Calculated properties

LDA run on cubic krypton (Kr) in Im-3m, #229 finished: energy relative to the face-centred cubic (fcc) structure = 8.95 meV per atom